Simulation summary

Crystal  Case  Method  Remark  Arrhenius activation energy Ea,des for desorption of the intact molecule, T = 250 °C [eV]  log10 of the molecular desorption rate constant in s⁻¹ at 150 °C  log10 of the molecular desorption rate constant in s⁻¹ at 250 °C  log10 of the molecular desorption rate constant in s⁻¹ at 350 °C  log10 of the molecular desorption rate constant in s⁻¹ at 450 °C
dehydrated amorphous SiO2 with 1.4 free OH groups per nm² and strained, exposed Si atoms  SiH3Cl adsorbed, 1.45 nm² supercell  transition-state theory on ωB97M-V//r²SCAN+rVV10  not checked against measurements; one patch of a glass that a learned potential made; the slab has a lower form  0.42  10.7  11.7  12.3  12.8